DFT results

Task: estimate the r2SCAN+U result for Cs2FeVF6 (space group C2).
Answer: net moment 0.0 μB/atom

Task: estimate the rev-vdW-DF2 result for PtTeCl2 (space group C2/m).
Answer: energy of formation -0.5 eV/atom

Task: estimate the HSE06 hybrid DFT result for TiSiO4 (space group I41md).
Answer: net moment 0.0 μB/atom

Q: What does r2SCAN meta-GGA give for Na3RuO3 (space group Cmcm)?
A: The energy of formation is -1.4 eV/atom.